First-principles data

We ran r²SCAN+rVV10 on the etch step *Sn + *OH + HF(g) → *Sn-F + H2O(g) (HF turning OH into H2O; once the site has reacted with 1 HF) on clean rutile SnO2(110) surface (cell area 1.29 nm²) (remark: sensitive to the slab's thickness) and found that its calculated thin-slab bandgap (before the etch step, surface states included) is 1.45 eV and its calculated Eg (thin slab with surface states, after the step, any gaseous product desorbed) is 1.30 eV.